First-principles data

Formula, Space group, Case, experimental value, Functional, Remark, Result
hexagonal GeSnC2, No. 187, -, -, LDA, -, energy of formation 1.32 eV per atom
monoclinic GeSiO4, No. 5, -, -, LDA, -, volume 14.9 Å³ per atom
trigonal Ge5Si, No. 156, -, -, PBE0, -, computed band gap 1.65 eV
cubic zirconium(III) nitride, No. 225, lattice fixed to that of TiN, -, PBEsol, without LO-TO splitting, top optical phonon 739 cm⁻¹
trigonal Mn2PCl, No. 156, -, -, PBE, not the ground state, net moment 1.54 μB per atom
tetragonal Ca2ZrTiO6, No. 123, -, -, r²SCAN+rVV10, -, energy of formation -3.43 eV per atom
orthorhombic Sn2TiSiO8, No. 35, -, -, PBEsol, -, volume 10.6 Å³ per atom
GeSn7, P-43m, -, -, GFN1-xTB (tight binding), -, volume 32.7 Å³ per atom
tetragonal silicon(IV) oxide, No. 141, -, "SiO2 (amorphous, fused quartz): static permittivity 3.9 (at 1 MHz)", PBE, -, static permittivity 9.5
TaNbN2, P-6m2, -2% uniaxial strain along [0001], -, optB88-vdW, doubtful, density of states within about 0.2 eV of the Fermi level 0.080 states/eV per atom
cubic BaPbTi2O6, No. 225, -, -, WC, -, computed band gap 1.89 eV
half-Heusler TiCoAs, F-43m, -, -, PBEsol, -, bulk modulus 181 GPa